{"compound": "Ba2Au3Sn4Ge", "space_group": "P-4m2", "method": "r²SCAN", "bulk modulus [GPa]": 62}
{"compound": "VPd4Au", "space_group": "Pmmm", "method": "r²SCAN", "bulk modulus [GPa]": 178}
{"compound": "Mg3RuO6", "space_group": "R-3", "method": "r²SCAN", "bulk modulus [GPa]": 143}
{"compound": "Sc3Rh2Pt", "space_group": "P4/mmm", "method": "r²SCAN", "bulk modulus [GPa]": 150}
{"compound": "Sr5Ag2Zn", "space_group": "I4/mcm", "method": "r²SCAN", "bulk modulus [GPa]": 23}
{"compound": "NbCo2B4", "space_group": "Immm", "method": "r²SCAN", "bulk modulus [GPa]": 304}
{"compound": "LaCoPdGe2", "space_group": "I-4m2", "method": "r²SCAN", "bulk modulus [GPa]": 108}
{"compound": "Fe2GeSi", "space_group": "P4/mmm", "method": "r²SCAN", "bulk modulus [GPa]": 236}